r2SCAN predicts that ScRh3B2 (space group R-3m) has a ΔHf of -0.71 eV/atom. r²SCAN+rVV10 predicts that hexagonal PbTe (lead monotelluride) (space group P6_3/mmc) has a ΔHf of -0.47 eV/atom. In the lab, PbTe (B1, Fm-3m) shows a formation enthalpy of -73.2 kJ/mol (298 K). r2SCAN gives orthorhombic PtYCaSi3 (space group Imm2) a ΔHf of -0.89 eV/atom. r2SCAN predicts that orthorhombic ZnNi2LiB2 (space group Amm2) has a ΔHf of -0.16 eV/atom. r²SCAN+rVV10 gives tetragonal ordered Hg0.5Zn0.5Te (space group I-42d) a ΔHf of -0.34 eV/atom. r2SCAN gives LaScZn2 (space group P4/mmm) a ΔHf of -0.34 eV/atom. r2SCAN predicts that triclinic TiPbGeO5 (space group P1) has a ΔHf of -2.28 eV/atom. r2SCAN predicts that TlAsTe2 (space group R-3m) has a ΔHf of -0.12 eV/atom. r2SCAN predicts that cubic Cu2MgGe (space group Fm-3m) has a ΔHf of 0.01 eV/atom. r²SCAN+rVV10 gives cubic PbHgLi2 (space group Fm-3m) a ΔHf of -0.33 eV/atom. r²SCAN+rVV10 predicts that monoclinic Tl4GeS4 (space group Cc) has a ΔHf of -0.50 eV/atom. r2SCAN gives cubic BiPdLi (space group F-43m) a ΔHf of -0.41 eV/atom.